compound	symmetry	functional	remark	result	measured
K<sub>2</sub>CaMgSb<sub>2</sub>	P-4m2	r2SCAN+rVV10	-	effective hole mass parallel to the ab plane 1.4 m₀; effective mass of holes in the c direction 27 m₀	-
Fe2NiPt9	P4/mmm	r2SCAN	-	mean Bader charge on iron atoms 1.05 e; mean Bader charge on nickel atoms 0.51 e; mean Bader charge on platinum atoms -0.29 e	-
SrFeAl<sub>11</sub>	C2/m	r2SCAN	metallic, and in good metals electrons carry most of the heat	B/G 1.72; v<sub>l</sub> 6.46 km s⁻¹; S-wave velocity V<sub>S</sub> 3.69 km s⁻¹; Debye sound velocity v<sub>D</sub> 4.10 km s⁻¹; Debye temperature θ<sub>D</sub> 474 K; theoretical minimum κ<sub>L</sub> 1.2 W/(m K)	-
SmPt2Si2	P4/nmm	r2SCAN	-	heat of formation -1.19 eV atom⁻¹	-
α-Na<sub>2</sub>S<sub>2</sub>	-	r2SCAN	-	shear modulus μ 15.4 GPa; elastic modulus (E) 39.3 GPa; Poisson's ratio ν 0.28; crystallographic density D<sub>x</sub> 2.05 g/cm³; K 29.8 GPa; elastic anisotropy index Aᵁ 0.78	density 2.01 g/cm³ (α, Na2O2 type)
BNH<sub>2</sub>F<sub>2</sub>	Cmc2<sub>1</sub>	r2SCAN+rVV10	-	calculated lowest direct bandgap 8.54 eV	-
MoO<sub>3</sub>	Pc	r2SCAN+rVV10	-	electron effective mass in a direction tilted 11 degrees from the c axis 1.3 m₀; conduction-band effective mass along b 2.4 m₀; effective mass of conduction electrons along a direction inclined 11° to the reciprocal lattice vector a* 2.7 m₀	-
Pd<sub>3</sub>Pt<sub>3</sub>Sn<sub>2</sub>	Pmmm	r2SCAN	-	interband part of Im ε(ω) at a photon energy of 0.5 eV 21; interband part of Im ε(ω) at a photon energy of 0.75 eV 27; interband part of Im ε(ω) at a photon energy of 1 eV 32; interband part of Im ε(ω) at a photon energy of 1.25 eV 40; interband part of Im ε(ω) at a photon energy of 1.5 eV 52; interband part of Im ε(ω) at a photon energy of 2 eV 38	-
Rb5TaTl2As4	Pnma	r2SCAN+rVV10	-	density of states effective mass for electrons 5.3 m₀; N<sub>c</sub> at 300 K 3.1e+20 per cm³; energy distance from the lowest conduction band to the next 0.00 eV; effective hole mass 3.0 m₀; density of states effective mass of holes 4.8 m₀; VB effective density of states at 300 K 2.6e+20 per cm³	-
C12H21NO	P21	r2SCAN+rVV10	-	compression modulus 12 GPa	-
ScZnGa2	P4/mmm	r2SCAN	-	cell volume per atom 16.5 A^3/atom	-
LiAuSe	Fddd	r2SCAN	-	occupation n_5d per Au atom 9.6; occupied Au 5d band center relative to the valence band maximum -3.06 eV; occupation n_4p per Se atom 4.9; occupied Se 4p band center relative to the valence band maximum -2.74 eV	-